DFT results

- MgAl<sub>2</sub>VO<sub>6</sub> [P1]: r2SCAN+U constant-volume specific heat capacity at 298 K 0.755 J/(g K)
- Sr<sub>2</sub>NiSbO<sub>6</sub> [I4/m], absolute temperature 600 K: r2SCAN+U κ<sub>lat</sub> (a axis) 2.0 W m-1 K-1, lattice thermal conductivity along the b axis 2.0 W m-1 K-1, lattice thermal conductivity κ<sub>l</sub> in the c direction 1.8 W m-1 K-1
- 6H hexagonal perovskite Ba<sub>3</sub>Cr<sub>2</sub>MoO<sub>9</sub>: r2SCAN+U √⟨u²⟩ per Cartesian component for Ba at 0 K 0.035 angstrom, √⟨u²⟩ per Cartesian component for Cr at 0 K 0.036 angstrom, √⟨u²⟩ per Cartesian component for Mo at 0 K 0.029 angstrom, √⟨u²⟩ per Cartesian component for O at 0 K 0.056 angstrom
- EuSbO4 [P21/c]: DFT (r2SCAN) phonon cutoff frequency 772 1/cm, highest long-wavelength LO phonon frequency ω<sub>LO</sub> 771 1/cm, phonon band center 355 1/cm, Debye temperature from the mean phonon frequency 682 K, maximum phonon gap 0 1/cm, zero-point energy (ZPE) 66.1 meV/atom
- YCuSe<sub>2</sub> [C2/m]: DFT (r2SCAN) hull distance 3 meV/atom, atomisation energy per atom 4.70 eV/atom, D<sub>calc</sub> 5.56 g/cc [experiment: YCuSe2 (trigonal, P-3): density 5.57 g/cm³ (X-ray)]
- inverse spinel Mg<sub>2</sub>SnO<sub>4</sub> [Imma]: DFT (r2SCAN) phonon cutoff frequency 724 1/cm, highest long-wavelength LO phonon frequency ω<sub>LO</sub> 724 1/cm, phonon band center 389 1/cm, Debye temperature from the mean phonon frequency 746 K, maximum phonon gap 0 1/cm, zero-point energy (ZPE) 72.3 meV/atom
- Sr<sub>4</sub>GaRuO<sub>8</sub> [Cmmm], absolute temperature 600 K: DFT (r2SCAN) wavenumber below which vibrational modes carry 50% of the heat current 70 1/cm, wavenumber below which vibrational modes carry 90% of the heat current 318 1/cm
- KCaBr<sub>3</sub> [Pnma]: r2SCAN+rVV10 d<sub>NN</sub>(Ca–Br) 2.86 angstrom, d<sub>NN</sub>(K–Br) 3.24 angstrom
- SrPtSbO<sub>6</sub> [P312], absolute temperature 600 K: DFT (r2SCAN) median speed of heat-carrying phonons along the lowest-κ direction 1.5 km/s, median lifetime of phonons carrying heat along the worst-conducting direction 7.2 ps
- half-Heusler YAuSn, absolute temperature 600 K: DFT (r2SCAN) wavenumber below which vibrational modes carry 50% of the heat current 37 1/cm, wavenumber below which vibrational modes carry 90% of the heat current 110 1/cm
- SrZnO<sub>2</sub> [Pnma]: DFT (r2SCAN) √⟨u²⟩ per Cartesian component for Sr at 0 K 0.039 angstrom, √⟨u²⟩ per Cartesian component for Zn at 0 K 0.041 angstrom, √⟨u²⟩ per Cartesian component for O at 0 K 0.059 angstrom
- Ba<sub>2</sub>LuInSe<sub>5</sub> [Cmc2<sub>1</sub>]: r2SCAN+rVV10 and r2SCAN electron polaron coupling constant α 1.15, conduction-band polaron binding energy 25 meV, electron polaron mass 0.31 m_e, Fröhlich electron-phonon coupling parameter for holes 2.13, polaron binding energy for holes 46 meV, m<sub>pol</sub> (holes) 1.4 m_e